Relaxed structures from a DFT study of interstitial Ga near the interface of amorphous HfO2 on amorphous In3GaZn2O8

They can include metastable forms and reference structures, such as a clean host or a free molecule. Learned potentials proposed many of the starting structures, and made any amorphous part.

A periodic cell (Ga11Hf40In30O160Zn20, charge +1), relaxed in r2SCAN:
261
Lattice="11 0 0 0 11 0 0 0 26.6804" pbc="T T T"
O 4.306 5.716 0.311
In 1.732 9.217 0.294
O 5.09 10.968 0.531
O 3.489 8.226 0.722
Ga 0.847 4.048 0.76
O 10.514 5.356 0.904
In 9.642 1.8 0.985
Zn 5.083 1.841 1.105
O 0.42 7.744 1.137
O 7.013 5.253 1.408
Zn 6.912 7.341 1.429
O 7.428 9.632 1.491
O 8.86 7.305 1.567
In 9.619 9.348 1.816
O 0.587 2.582 1.922
O 0.703 10.175 1.918
O 1.946 5.017 1.996
In 4.865 9.472 1.986
In 1.869 0.922 2.055
In 3.663 6.464 2.121
Zn 7.234 0.375 2.348
In 8.889 5.236 2.343
O 3.578 2.122 2.427
Ga 0.745 6.421 2.427
O 9.243 0.368 2.491
O 6.444 2.238 2.515
Zn 5.948 4.085 2.475
O 5.394 7.568 2.749
O 9.15 3.172 2.761
O 3.132 10.369 2.948
Zn 3.044 3.757 3.321
O 2.128 7.31 3.302
O 4.609 4.988 3.466
O 5.783 10.67 3.557
O 10.506 5.893 3.671
In 1.536 9.212 3.729
Zn 4.251 0.824 3.849
O 10.263 9.054 3.897
Zn 7.763 2.429 3.985
In 10.995 3.368 3.996
O 0.703 1.245 4.245
O 7.88 5.601 4.228
In 9.948 0.099 4.53
In 5.765 6.566 4.67
In 9.236 7.346 4.691
O 1.858 3.92 4.799
O 8.005 0.675 4.94
O 7.28 8.081 4.863
In 6.641 9.923 5.348
O 3.496 1.338 5.485
O 9.776 3.638 5.634
O 7.036 3.09 5.676
O 3.837 6.911 5.673
O 1.847 9.283 5.772
Ga 8.071 4.642 5.859
In 1.539 1.175 6.231
In 2.599 5.267 6.216
O 4.742 9.708 6.343
O 6.309 5.505 6.367
O 10.666 0.049 6.516
Ga 3.358 8.463 6.54
O 9.885 7.957 6.555
Ga 4.25 0.411 6.911
Zn 5.482 3.589 6.878
In 7.618 1.43 6.964
Zn 0.318 9.176 6.989
O 7.469 10.357 7.21
O 5.556 1.577 7.41
O 8.821 5.331 7.427
O 0.993 5.553 7.448
O 3.808 4.241 7.501
In 10.568 3.991 7.662
O 2.718 0.313 7.896
O 0.845 2.275 7.913
Ga 9.128 7.069 7.937
O 9.07 2.338 8.075
Zn 6.342 6.074 8.173
O 2.837 8.104 8.273
In 10.306 0.596 8.558
O 7.517 7.567 8.74
O 6.317 4.094 8.797
O 0.485 9.782 8.857
Zn 1.454 6.738 8.957
In 7.013 9.689 9.097
O 10.404 7.038 9.275
Zn 5.404 1.338 9.422
Zn 2.118 1.963 9.352
In 2.621 9.818 9.522
In 4.293 4.485 9.556
O 4.965 10.402 9.582
O 7.274 1.213 9.688
In 8.002 3.367 9.742
O 9.04 10.044 9.722
O 10.026 4.256 9.786
O 5.251 6.451 9.818
O 3.973 2.465 9.881
O 2.626 5.67 10.218
Ga 10.496 8.816 10.245
O 10.419 1.222 10.513
O 2.301 0.48 10.743
O 1.329 8.051 10.693
Ga 9.774 5.923 10.758
In 6.986 7.08 10.993
In 3.732 7.227 11.094
In 8.517 0.577 11.238
O 1.638 2.994 11.175
O 7.981 5.271 11.152
O 6.638 9.117 11.175
O 9.142 7.675 11.316
Ga 5.142 10.164 11.55
In 10.59 3.051 11.585
O 3.543 9.192 11.591
Zn 0.748 0.411 11.841
O 8.477 2.702 11.76
In 3.544 1.957 11.924
O 4.046 4.111 12.081
In 2.018 4.821 12.096
O 10.778 9.721 12.059
O 5.426 0.929 12.223
O 10.85 5.264 12.153
O 5.381 6.8 12.531
In 1.32 8.376 12.767
Zn 7.998 4.216 12.877
O 8.053 10.731 13.04
O 2.599 6.64 13.144
In 9.103 8.822 13.078
O 10.834 1.544 13.154
Ga 4.948 5.152 13.262
O 2.62 1.068 13.589
O 5.202 9.906 13.684
O 6.365 4.15 13.815
O 10.679 7.532 13.841
O 1.212 3.967 13.951
Zn 5.85 8.093 13.957
O 7.699 7.74 14.067
Hf 6.348 0.476 14.2
Hf 10.917 5.607 14.312
Zn 3.368 10.42 14.302
O 9.157 4.585 14.381
Zn 9.781 0.748 14.646
O 2.227 8.835 14.633
Hf 1.19 2.079 14.718
O 4.277 5.343 15.004
O 5.173 1.981 15.109
Hf 3.118 7.064 15.324
O 8.073 0.514 15.373
O 0.481 10.992 15.378
Zn 8.226 6.741 15.556
O 10.416 2.461 15.654
O 1.423 6.021 15.726
O 4.899 8.025 15.662
Hf 5.767 3.951 15.773
O 9.937 5.967 16.209
O 5.875 10.822 16.197
O 2.438 2.437 16.29
O 3.116 10.766 16.271
O 7.441 2.86 16.39
Hf 9.233 3.875 16.4
O 6.893 5.504 16.405
Hf 1.374 9.773 16.652
Hf 4.302 1.254 16.848
O 7.632 7.986 17.058
O 2.49 7.954 17.203
Hf 5.815 8.983 17.178
Hf 7.765 0.954 17.29
O 4.605 3.485 17.382
O 10.767 8.351 17.36
Hf 0.569 6.447 17.523
O 0.158 4.163 17.585
O 9.462 10.729 17.648
Hf 2.083 3.49 17.957
O 9.243 2.131 18.195
O 8.63 4.689 18.2
O 5.937 1.327 18.32
Hf 9.031 8.853 18.341
Hf 7.072 6.045 18.362
O 5.308 7.439 18.426
O 2.168 5.511 18.454
O 4.484 9.968 18.532
O 7.22 10.072 18.542
O 1.316 10.711 18.488
O 3.364 1.89 18.692
O 0.869 2.209 19.122
Hf 10.479 0.61 19.187
Hf 5.255 3.009 19.427
Hf 10.032 3.678 19.403
O 5.969 4.839 19.377
Hf 3.647 8.222 19.352
O 10.71 5.857 19.513
O 8.376 7.207 19.494
O 1.512 7.894 19.732
O 10.019 9.54 19.998
Hf 2.489 0.639 20.056
Hf 5.919 10.749 20.052
O 6.815 2.427 20.527
Hf 1.55 6.021 20.504
O 9.697 1.88 20.655
O 8.677 4.505 20.689
O 3.654 6.653 20.669
O 4.489 1.04 20.761
Ga 2.297 3.574 20.802
O 2.728 9.762 20.801
O 5.089 9.067 20.894
O 0.625 0.244 21.018
Hf 9.312 6.328 21.131
O 4.345 3.624 21.23
O 0.289 3.873 21.221
Hf 0.683 9.146 21.229
O 7.3 10.656 21.455
O 2.251 1.987 21.759
O 0.112 7.016 21.852
Hf 7.537 3.465 21.992
O 8.053 7.578 22.107
Hf 0.031 2.026 22.19
Hf 4.418 5.546 22.265
O 6.418 5.16 22.395
O 2.237 5.563 22.424
Hf 3.922 9.124 22.59
Hf 4.264 2.081 22.737
Hf 8.207 9.492 22.683
O 1.985 8.526 22.822
O 10.231 9.4 22.808
O 4.218 0.01 23.146
O 8.88 5.3 23.066
O 9.027 2.522 23.217
O 6.248 2.322 23.269
O 4.838 7.354 23.252
O 4.051 4.038 23.627
O 0.612 0.615 23.752
Hf 7.298 6.542 23.819
Hf 1.368 6.813 23.782
O 0.48 3.193 23.864
O 7.296 8.607 24.283
O 8.643 10.876 24.266
Hf 9.788 4.18 24.547
O 3.27 1.81 24.602
Hf 7.579 1.632 24.695
Hf 10.524 10.187 24.739
O 6.156 0.162 24.94
O 10.972 5.87 24.898
O 3.773 9.158 24.854
O 5.783 5.771 25.007
O 2.852 6.253 24.95
O 0.602 8.444 25.245
Hf 4.142 0.066 25.312
Hf 1.199 1.85 25.298
O 8.056 3.485 25.39
O 8.45 6.219 25.482
Hf 3.873 4.262 25.603
Hf 4.501 7.345 25.614
Hf 7.294 9.854 26.107
O 10.86 0.523 26.222
O 10.6 3.081 26.215
O 9.303 9.112 26.234
O 2.177 3.476 26.295
Zn 6.787 4.62 26.293
O 5.316 3.12 26.372
Hf 10.061 7.074 26.365
O 2.401 0.262 26.523
O 7.959 0.945 26.637
O 6.062 8.251 26.563

A periodic cell (Ga11Hf40In30O160Zn20, charge +1), relaxed in r2SCAN:
261
Lattice="11 0 0 0 11 0 0 0 26.6804" pbc="T T T"
O 4.304 5.723 0.31
In 1.733 9.22 0.295
O 5.091 10.975 0.539
O 3.491 8.23 0.723
Ga 0.844 4.052 0.764
O 10.513 5.359 0.907
In 9.641 1.804 0.986
Zn 5.082 1.847 1.115
O 0.425 7.744 1.139
O 7.012 5.258 1.407
Zn 6.913 7.347 1.431
O 7.426 9.635 1.492
O 8.861 7.309 1.567
In 9.618 9.351 1.817
O 0.587 2.584 1.924
O 0.702 10.177 1.919
O 1.946 5.021 1.997
In 4.864 9.476 1.99
In 1.868 0.925 2.057
In 3.662 6.468 2.123
In 8.888 5.239 2.343
Zn 7.233 0.378 2.351
O 3.576 2.124 2.432
Ga 0.745 6.423 2.432
O 9.242 0.371 2.492
O 6.446 2.242 2.518
Zn 5.952 4.09 2.479
O 5.394 7.571 2.749
O 9.149 3.175 2.76
O 3.13 10.371 2.95
Zn 3.043 3.76 3.322
O 2.128 7.312 3.305
O 4.609 4.991 3.465
O 5.781 10.673 3.559
O 10.504 5.895 3.672
In 1.533 9.214 3.729
Zn 4.248 0.826 3.853
O 10.262 9.055 3.897
Zn 7.767 2.431 3.986
In 10.995 3.367 3.997
O 0.702 1.244 4.244
O 7.877 5.601 4.227
In 9.946 0.1 4.53
In 5.763 6.568 4.67
In 9.233 7.347 4.69
O 1.856 3.923 4.798
O 8.003 0.675 4.939
O 7.278 8.081 4.861
In 6.639 9.923 5.348
O 3.493 1.338 5.489
O 9.771 3.634 5.632
O 7.032 3.089 5.675
O 3.834 6.911 5.671
O 1.845 9.286 5.772
Ga 8.067 4.642 5.858
In 1.536 1.17 6.231
In 2.597 5.268 6.218
O 4.74 9.707 6.342
O 6.306 5.505 6.366
O 10.663 0.046 6.514
Ga 3.355 8.463 6.538
O 9.882 7.958 6.555
Ga 4.247 0.41 6.913
Zn 5.478 3.587 6.878
In 7.614 1.429 6.962
Zn 0.316 9.174 6.987
O 7.467 10.356 7.209
O 5.554 1.575 7.41
O 8.82 5.33 7.423
O 0.988 5.551 7.446
O 3.805 4.239 7.501
In 10.564 3.988 7.66
O 2.715 0.309 7.898
O 0.841 2.272 7.91
Ga 9.123 7.068 7.935
O 9.066 2.336 8.072
Zn 6.337 6.071 8.174
O 2.833 8.101 8.269
In 10.3 0.593 8.556
O 7.512 7.565 8.737
O 6.314 4.091 8.795
O 0.48 9.781 8.854
Zn 1.45 6.736 8.954
In 7.008 9.684 9.095
O 10.398 7.036 9.273
Zn 5.403 1.333 9.422
Zn 2.114 1.958 9.351
In 2.617 9.812 9.522
In 4.291 4.48 9.557
O 4.965 10.398 9.58
O 7.272 1.211 9.689
In 7.998 3.362 9.742
O 9.035 10.041 9.717
O 10.019 4.251 9.783
O 5.248 6.447 9.82
O 3.97 2.459 9.879
O 2.623 5.667 10.212
Ga 10.488 8.813 10.239
O 10.413 1.219 10.51
O 2.298 0.474 10.743
O 1.327 8.051 10.685
Ga 9.765 5.917 10.752
In 6.98 7.076 10.995
In 3.728 7.221 11.096
In 8.514 0.571 11.239
O 1.634 2.988 11.166
O 7.973 5.265 11.151
O 6.64 9.116 11.176
O 9.133 7.668 11.313
In 10.587 3.045 11.586
O 3.543 9.187 11.585
Ga 5.142 10.158 11.55
Zn 0.741 0.404 11.836
O 8.474 2.696 11.76
In 3.54 1.952 11.922
O 10.766 9.716 12.049
O 4.045 4.107 12.073
In 2.014 4.813 12.086
O 10.845 5.259 12.143
O 5.423 0.924 12.224
O 5.378 6.797 12.536
In 1.311 8.375 12.756
Zn 7.991 4.209 12.876
O 8.052 10.729 13.044
O 2.59 6.633 13.129
In 9.095 8.816 13.075
O 10.83 1.534 13.152
Ga 4.946 5.144 13.259
O 2.623 1.068 13.591
O 5.202 9.901 13.686
O 6.36 4.143 13.816
O 10.674 7.526 13.833
O 1.202 3.95 13.931
Zn 5.84 8.085 13.97
O 7.692 7.741 14.074
Hf 6.343 0.474 14.201
Hf 10.91 5.597 14.297
Zn 3.365 10.417 14.299
O 9.155 4.573 14.376
Zn 9.776 0.741 14.643
O 2.226 8.838 14.604
Hf 1.185 2.072 14.716
O 4.274 5.34 14.998
O 5.171 1.98 15.114
Hf 3.099 7.061 15.302
O 8.067 0.52 15.375
O 0.475 10.986 15.375
Zn 8.229 6.747 15.564
O 10.414 2.457 15.653
O 1.422 5.983 15.7
O 4.879 8.023 15.674
Hf 5.763 3.954 15.776
O 9.938 5.968 16.197
O 5.871 10.821 16.2
O 2.434 2.431 16.29
O 3.114 10.754 16.275
O 7.439 2.868 16.396
Hf 9.236 3.875 16.398
O 6.886 5.512 16.405
Hf 1.367 9.771 16.658
Hf 4.294 1.252 16.847
O 2.413 7.926 17.142
O 7.625 7.992 17.063
Hf 5.807 8.985 17.181
Hf 7.764 0.961 17.291
O 4.594 3.49 17.383
O 10.748 8.353 17.365
Hf 0.584 6.46 17.494
O 0.161 4.165 17.582
O 9.458 10.735 17.655
Hf 2.084 3.494 17.956
O 9.242 2.139 18.195
O 8.636 4.7 18.195
O 5.933 1.334 18.32
Hf 7.077 6.046 18.361
O 5.31 7.448 18.443
Hf 9.025 8.857 18.35
O 2.17 5.516 18.453
O 4.486 9.978 18.543
O 7.217 10.081 18.547
O 1.313 10.711 18.495
O 3.362 1.89 18.691
O 0.869 2.213 19.122
Hf 10.478 0.617 19.189
Hf 5.246 3.014 19.427
Hf 10.038 3.687 19.399
O 5.977 4.835 19.373
Hf 3.7 8.243 19.43
O 10.72 5.876 19.507
O 8.372 7.211 19.498
O 1.56 7.916 19.747
O 10.024 9.538 20.005
Hf 2.484 0.652 20.06
Hf 5.925 10.777 20.052
O 6.808 2.414 20.525
Hf 1.56 6.034 20.489
O 9.693 1.889 20.656
O 8.678 4.513 20.685
O 3.682 6.644 20.692
O 4.484 1.052 20.765
Ga 2.302 3.589 20.813
O 2.733 9.791 20.838
O 5.088 9.076 20.908
O 0.619 0.255 21.022
Hf 9.32 6.333 21.128
O 4.35 3.637 21.24
O 0.287 3.88 21.217
Hf 0.691 9.157 21.236
O 7.297 10.657 21.46
O 2.25 1.999 21.765
O 0.122 7.027 21.846
Hf 7.539 3.463 21.981
O 8.06 7.581 22.107
Hf 0.029 2.036 22.19
Hf 4.426 5.55 22.295
O 6.425 5.16 22.398
O 2.235 5.555 22.415
Hf 3.921 9.139 22.621
Hf 4.264 2.088 22.742
Hf 8.215 9.495 22.683
O 1.991 8.526 22.836
O 10.239 9.403 22.812
O 8.892 5.309 23.063
O 4.225 0.024 23.159
O 9.026 2.528 23.215
O 6.25 2.326 23.269
O 4.852 7.37 23.264
O 4.05 4.035 23.638
O 0.613 0.621 23.754
Hf 7.307 6.545 23.819
Hf 1.368 6.807 23.774
O 0.478 3.2 23.865
O 7.311 8.61 24.285
O 8.648 10.88 24.265
Hf 9.786 4.187 24.55
O 3.269 1.818 24.611
Hf 7.581 1.636 24.694
Hf 10.528 10.192 24.742
O 6.159 0.165 24.945
O 10.979 5.872 24.904
O 2.862 6.254 24.935
O 3.775 9.169 24.863
O 5.787 5.773 25.005
O 0.603 8.446 25.247
Hf 4.145 0.079 25.324
Hf 1.197 1.856 25.299
O 8.055 3.487 25.392
O 8.458 6.215 25.482
Hf 3.871 4.263 25.612
Hf 4.505 7.349 25.616
Hf 7.3 9.858 26.108
O 10.862 0.528 26.224
O 10.599 3.085 26.217
O 9.307 9.117 26.238
O 2.175 3.481 26.3
Zn 6.787 4.623 26.293
O 5.316 3.123 26.379
Hf 10.066 7.078 26.367
O 2.401 0.266 26.53
O 7.963 0.948 26.636
O 6.067 8.254 26.559

A periodic cell (Ga11Hf40In30O160Zn20, net moment 1 μB), relaxed in r2SCAN:
261
Lattice="11 0 0 0 11 0 0 0 26.6804" pbc="T T T"
O 4.324 5.724 0.322
In 1.72 9.272 0.307
O 5.082 10.984 0.503
O 3.471 8.256 0.724
Ga 0.816 4.094 0.758
O 10.473 5.387 0.881
In 9.604 1.833 0.976
Zn 5.07 1.862 1.086
O 0.401 7.773 1.13
O 6.978 5.289 1.434
Zn 6.894 7.39 1.436
O 7.406 9.66 1.488
O 8.842 7.339 1.57
In 9.617 9.378 1.823
O 0.55 2.623 1.907
O 0.706 10.197 1.938
O 1.921 5.044 2.01
In 4.849 9.503 1.986
In 1.831 0.963 2.104
In 3.661 6.482 2.118
In 8.869 5.261 2.331
Zn 7.232 0.38 2.378
O 3.555 2.162 2.404
Ga 0.738 6.469 2.429
O 9.239 0.391 2.491
O 6.393 2.235 2.541
Zn 5.939 4.096 2.505
O 9.112 3.193 2.752
O 5.38 7.596 2.761
O 3.132 10.408 2.968
Zn 3.018 3.783 3.331
O 2.134 7.334 3.305
O 4.587 5.005 3.482
O 5.787 10.67 3.579
O 10.512 5.879 3.664
Zn 4.295 0.889 3.803
In 1.571 9.234 3.791
O 10.284 9.058 3.91
Zn 7.76 2.418 3.98
In 10.968 3.425 3.977
O 0.708 1.284 4.225
O 7.883 5.602 4.229
In 9.977 0.106 4.538
In 5.768 6.562 4.673
In 9.247 7.354 4.702
O 8.026 0.664 4.945
O 1.855 3.851 4.857
O 7.282 8.064 4.899
In 6.657 9.914 5.365
O 3.534 1.376 5.451
O 7.049 3.067 5.679
O 9.778 3.651 5.653
O 3.872 6.865 5.753
Ga 8.072 4.636 5.853
O 1.895 9.152 5.851
In 1.565 1.356 6.197
In 2.625 5.221 6.248
O 6.307 5.457 6.356
O 4.761 9.689 6.387
O 10.749 0.08 6.526
O 9.893 7.973 6.573
Ga 3.418 8.408 6.628
Ga 4.257 0.417 6.855
Zn 5.488 3.548 6.865
In 7.651 1.417 6.959
Zn 0.33 9.191 6.986
O 7.519 10.34 7.226
O 5.586 1.532 7.415
O 8.798 5.343 7.444
O 0.995 5.561 7.444
O 3.81 4.155 7.529
In 10.551 4.005 7.675
O 2.724 0.379 7.845
O 0.861 2.327 7.939
Ga 9.133 7.086 7.947
O 9.087 2.311 8.108
Zn 6.441 6.014 8.152
O 2.993 8.069 8.448
In 10.355 0.572 8.566
O 6.364 4.021 8.795
O 7.534 7.572 8.765
O 0.556 9.731 8.889
Zn 1.387 6.656 8.995
In 7.067 9.706 9.123
O 10.391 7.018 9.296
Zn 5.433 1.272 9.411
Zn 2.128 2.029 9.375
In 2.664 9.952 9.443
In 4.362 4.404 9.577
O 4.927 10.348 9.617
O 7.295 1.106 9.723
In 8.036 3.326 9.767
O 10.056 4.245 9.807
O 5.335 6.368 9.756
O 9.116 10.006 9.755
O 4.009 2.391 9.89
O 2.675 5.608 10.181
Ga 10.555 8.769 10.293
O 10.477 1.2 10.52
In 3.725 7.369 10.581
O 2.311 0.493 10.753
Ga 9.803 5.902 10.802
O 1.313 7.865 10.767
In 7.008 7.068 11.003
O 1.687 2.987 11.2
O 8.005 5.252 11.173
O 6.644 9.104 11.168
In 8.583 0.541 11.264
O 9.164 7.648 11.363
In 10.644 3.035 11.599
O 3.507 9.112 11.629
Ga 5.122 10.092 11.586
O 8.527 2.669 11.763
Zn 0.773 0.352 11.863
In 3.579 1.904 11.94
O 4.104 4.055 12.005
In 2.084 4.827 12.086
O 10.863 9.651 12.096
O 10.886 5.224 12.186
O 5.44 0.854 12.251
O 5.335 6.802 12.454
In 1.413 8.3 12.829
Zn 8.16 4.216 12.896
Ga 5.073 5.109 13.112
In 9.157 8.778 13.127
O 8.109 10.689 13.064
O 10.807 1.483 13.159
O 2.246 6.417 13.477
O 2.626 0.95 13.575
O 6.466 4.083 13.711
O 5.203 9.818 13.699
O 10.696 7.528 13.942
O 1.244 3.861 13.95
Zn 5.815 7.981 13.964
O 7.694 7.74 14.107
Hf 6.37 0.378 14.198
O 9.293 4.594 14.412
Hf 0.104 5.62 14.376
Zn 3.373 10.306 14.355
Zn 9.771 0.677 14.678
Hf 1.193 1.994 14.661
O 4.372 5.23 14.832
O 2.274 8.71 14.764
O 5.227 1.909 15.06
O 8.071 0.415 15.419
Hf 3.168 6.833 15.431
O 0.458 10.894 15.368
Zn 8.33 6.716 15.531
O 10.459 2.386 15.709
Hf 5.861 3.877 15.651
O 4.901 7.935 15.705
O 1.497 5.811 15.984
O 2.46 2.363 16.227
O 5.842 10.762 16.2
O 7.524 2.81 16.337
O 6.959 5.451 16.338
O 10.012 5.971 16.276
O 3.097 10.737 16.303
Hf 9.299 3.853 16.388
Hf 1.367 9.73 16.669
Hf 4.343 1.214 16.831
O 7.595 7.872 17.122
Hf 5.769 8.948 17.205
Hf 7.781 0.936 17.322
O 4.729 3.343 17.28
O 2.407 7.882 17.4
O 10.733 8.31 17.399
O 0.08 4.115 17.652
Hf 0.578 6.474 17.684
O 9.447 10.698 17.688
Ga 4.217 5.676 17.823
Hf 1.918 3.281 17.88
O 8.589 4.632 18.204
O 5.945 1.274 18.348
O 9.215 2.082 18.29
Hf 7.189 6.021 18.297
Hf 8.998 8.836 18.374
O 5.214 7.449 18.49
O 4.448 9.954 18.531
O 7.188 10.012 18.534
O 1.265 10.682 18.497
O 3.344 1.925 18.674
O 2.237 5.101 18.797
O 5.661 4.955 19.038
O 0.867 2.132 19.152
Hf 10.45 0.568 19.26
Hf 5.202 2.979 19.435
Hf 3.489 8.289 19.434
Hf 10.008 3.681 19.475
O 10.676 5.887 19.521
O 8.348 7.196 19.52
O 1.435 7.763 19.828
O 9.964 9.514 20.037
Hf 5.872 10.701 20.043
Hf 2.467 0.729 20.096
O 6.832 2.661 20.459
O 3.586 6.606 20.614
O 4.529 1.102 20.717
O 9.794 1.965 20.738
O 8.653 4.57 20.698
Hf 1.499 5.797 20.684
O 2.687 9.777 20.779
O 5.04 9.078 20.939
O 0.606 0.216 21.034
O 4.277 3.746 21.113
O 0.429 4.018 21.076
Hf 9.286 6.375 21.189
Hf 0.66 9.122 21.254
O 7.313 10.713 21.383
O 2.277 1.968 21.721
O 0.08 6.992 21.935
Hf 0.281 2.161 22.13
Hf 7.498 3.565 22.055
O 8.032 7.65 22.114
Hf 4.369 5.544 22.214
O 6.383 5.268 22.351
O 2.247 5.673 22.55
Hf 3.886 9.175 22.646
Hf 4.138 2.197 22.654
Hf 8.187 9.575 22.677
O 1.948 8.598 22.849
O 10.204 9.419 22.823
O 4.164 0.085 23.12
O 8.803 5.344 23.078
O 6.19 2.395 23.225
O 8.923 2.628 23.288
O 4.783 7.39 23.273
O 4.03 4.09 23.607
O 0.589 0.691 23.752
O 0.448 3.274 23.838
Hf 7.228 6.633 23.823
Hf 1.331 6.899 23.863
O 8.612 10.953 24.247
O 7.233 8.698 24.255
O 3.217 1.895 24.572
Hf 9.73 4.211 24.567
Hf 7.517 1.722 24.687
Hf 10.488 10.261 24.734
O 6.121 0.224 24.911
O 10.906 5.925 24.9
O 3.767 9.226 24.86
O 5.74 5.8 24.996
O 2.79 6.316 25.055
Hf 4.115 0.158 25.276
Hf 1.17 1.894 25.31
O 0.574 8.515 25.261
O 8.016 3.545 25.471
O 8.386 6.314 25.475
Hf 3.846 4.299 25.59
Hf 4.471 7.388 25.617
Hf 7.248 9.921 26.106
O 10.837 0.559 26.235
O 10.574 3.109 26.195
O 9.259 9.165 26.218
O 5.282 3.122 26.329
O 2.142 3.539 26.285
Zn 6.721 4.684 26.318
Hf 10.011 7.13 26.366
O 2.38 0.326 26.5
O 7.923 0.982 26.625
O 6.049 8.275 26.552
